Computed values

We ran HSE06 on an O vacancy near the HfO$_{2}$/Ga-terminated GaAs(001) interface (4.4 Å into the amorphous HfO2 from interface 2, the lower cation-terminated (001) face of GaAs against HfO2, at a site bonded to 3 Hf) (remark: one site in one model) and found that its net spin moment (charge state +2) is 0.00 μB and its shortest distance across the vacancy, Hf-Hf (charge state +2) is 3.52 Å.
When a •C≡Si3 center with O added close to the SiO$_{2}$/4H-SiC{0001} interface (depth 0.9 Å in the 4H-SiC, SiO$_{2}$ on C-face (000$\bar{1}$), interface 2) is calculated with HSE06 (remark: one site in one model), the net spin moment (charge state +1) is 2 μB, the length of the O atom's shortest bond, to C (charge state +1) is 1.248 Å, the intrinsic atomic orbital (IAO) charge of the O atom (charge state +1) is -0.19 e and the largest Hirshfeld spin of one atom, on O (charge state +1) is 0.78 μB.
We ran HSE06 on interstitial In near the interface of amorphous HfO2 on amorphous In3GaZn2O8 (5.3 Å into the amorphous HfO2 from interface 1, bonded to 6 O at charge +3, bonded to 1 Hf + 4 O at charge +1) (remark: one site in one model; the defect moves or rebonds away from this site; its depth differs with its charge) and found that its net spin moment (charge state +3) is 0.00 μB, its length of the In atom's shortest bond, to O (charge state +3) is 2.088 Å and its intrinsic atomic orbital (IAO) charge of the In atom (charge state +3) is 1.13 e.
We ran HSE06 on Ga_As near the interface of Al$_{2}$O$_{3}$ on GaAs(001) with As termination (9.4 Å into the GaAs from interface 2, the lower As-terminated (001) face of GaAs against Al2O3, at a site bonded to 4 Ga) (remark: one site in one model) and found that its net spin moment (charge state 0) is 0.00 μB, its length of the Ga atom's shortest bond, to Ga (charge state 0) is 2.393 Å and its intrinsic atomic orbital (IAO) charge of the Ga atom (charge state 0) is -0.13 e.
When Hf-site Nb near the a-HfO$_{2}$/a-SiO$_{2}$ interface (site in the amorphous HfO$_{2}$ film, 0.2 Å off interface 2, CN = 7 (O)) is calculated with HSE06 (remark: one site in one model), the net spin moment (charge state -1) is 0.00 μB, the length of the Nb atom's shortest bond, to O (charge state -1) is 1.859 Å and the intrinsic atomic orbital (IAO) charge of the Nb atom (charge state -1) is 1.33 e.
We ran HSE06 on Au on Si's site with added H near the interface of SiO2 on Si0.75Ge0.25(001) strained to Si (in the Si$_{0.75}$Ge$_{0.25}$, 3.6 Å away from interface 1) (remark: one site in one model) and found that its net spin moment (charge state -2) is 0.00 μB.
We ran HSE06 on a Si vacancy near the interface in a HfO$_{2}$/SiO$_{2}$/Si(001) stack (4-fold Si-coordinated site in Si, 1.7 Å away from interface 1, where the upper Si(001) face meets SiO$_{2}$) (remark: one site in one model; the defect moves or rebonds away from this site) and found that its net spin moment (charge state +2) is 0.00 μB and its shortest distance across the vacancy, Si-Si (charge state +2) is 3.00 Å.
When Al-site Zn near the a-Al$_{2}$O$_{3}$/a-In$_{3}$GaZn$_{2}$O$_{8}$ interface (site in the amorphous Al$_{2}$O$_{3}$ film, 5.2 Å off interface 1, CN = 5 (O)) is calculated with HSE06 (remark: one site in one model), the net spin moment (charge state 0) is 1 μB, the length of the Zn atom's shortest bond, to O (charge state 0) is 1.885 Å, the intrinsic atomic orbital (IAO) charge of the Zn atom (charge state 0) is 1.59 e and the largest Hirshfeld spin of one atom, on O (charge state 0) is 0.73 μB.
We ran HSE06 on a regular Ge-Ge bond with 2 added F atoms near the nitrided GeO$_{2}$/Ge(001) interface (1.1 Å deep in Ge, measured from interface 2) (remark: one site in one model) and found that its net spin moment (charge state +1) is 1 μB and its largest Hirshfeld spin of one atom, on Ge (charge state +1) is 0.26 μB.
When near-interface O vacancy in HfO$_{2}$/GaN(0001) (1.9 Å from the N-face GaN (000$\bar{1}$) interface (interface 2) into the amorphous HfO$_{2}$, bonded to 2 Hf) is calculated with HSE06 (remark: one site in one model), the net spin moment (charge state +2) is 0.00 μB and the shortest distance across the vacancy, Hf-Hf (charge state +2) is 3.47 Å.
We ran HSE06 on H interstitial near the amorphous HfO$_{2}$/amorphous In$_{2}$O$_{3}$ interface (4.9 Å from interface 1 in a-In$_{2}$O$_{3}$, bonded to 1 O for q = +1 and to 1 In for q = -1) (remark: one site in one model) and found that its net spin moment (charge state -1) is 0.00 μB, its length of the H atom's shortest bond, to In (charge state -1) is 1.850 Å and its intrinsic atomic orbital (IAO) charge of the H atom (charge state -1) is -0.19 e.
When a Si vacancy with added 4 H near the interface of Si$_{3}$N$_{4}$ on Si(001) (1.2 Å deep in Si, measured from interface 1) is calculated with HSE06 (remark: one site in one model), the net spin moment (charge state +1) is 1 μB and the largest Hirshfeld spin of one atom, on Si (charge state +1) is 0.47 μB.
We ran HSE06 on Si on Ga's site with added H near the interface of Si3N4 on the polar faces of GaN (5.9 Å from the Si$_{3}$N$_{4}$/Ga-face GaN(0001) interface (interface 1), on the GaN side) (remark: one site in one model) and found that its net spin moment (charge state 0) is 0.00 μB.
When oxygen vacancy near the a-La$_{2}$O$_{3}$/a-SiO$_{2}$ interface (at a depth of 0.1 Å in amorphous SiO$_{2}$ from interface 2, with 2 La and 1 Si nearest neighbors) is calculated with HSE06 (remark: one site in one model), the net spin moment (charge state +1) is 1 μB, the shortest distance across the vacancy, Si-La (charge state +1) is 3.61 Å and the largest Hirshfeld spin of one atom, on Si (charge state +1) is 0.57 μB.
We ran HSE06 on a regular As-As bond with added 2 F near the interface of Al2O3 on As-terminated In0.5Ga0.5As(001) (1.2 Å into the In0.5Ga0.5As from interface 1, the upper As-terminated (001) face of In0.5Ga0.5As against Al2O3) (remark: one site in one model; the passivant doesn't stay bonded at the defect) and found that its net spin moment (charge state -2) is 0.00 μB.
When interstitial O near the interface of amorphous Al2O3 on β-Ga2O3(-201) (0.7 Å into the β-Ga2O3 from interface 1, bonded to 1 Al + 1 Ga + 1 O at charge +1, bonded to 3 Al at charge -2) is calculated with HSE06 (remark: one site in one model; the defect moves or rebonds away from this site; its depth differs with its charge), the net spin moment (charge state -1) is 1 μB, the length of the O atom's shortest bond, to Al (charge state -1) is 1.778 Å, the intrinsic atomic orbital (IAO) charge of the O atom (charge state -1) is -0.84 e and the largest Hirshfeld spin of one atom, on O (charge state -1) is 0.71 μB.